Task: estimate the r2SCAN+D3(BJ) result for ordered Hf0.5Zr0.5STe in Cm, monoclinic (-1% isotropic strain within the (100) plane).
Answer: longest distance from S to its first shell of neighbours 2.557 Å and strain normal to the (100) plane 0.497 %

Q: What does HSE06 give for Al2Ga2N3P in P3m1, trigonal (remark: without LO-TO splitting)?
A: The top optical phonon is 755 cm⁻¹.

Q: What does r2SCAN50 give for Ga2CO in R-3m, rhombohedral?
A: The computed band gap is 2.94 eV.

Q: What does r2SCAN give for Pt3Ru in P4/mmm, tetragonal?
A: The density of states within about 0.2 eV of the Fermi level is 1.241 states/eV per atom, the mean Fermi velocity is 3.769 10⁵ m/s, the Drude plasma energy (mean over directions) is 7.067 eV, the Drude plasma energy (in the basal plane) is 7.547 eV, the Drude plasma energy (along c) is 5.995 eV and the resistivity times mean free path, ρλ (mean over directions) is 5.457 10⁻¹⁶ Ω m².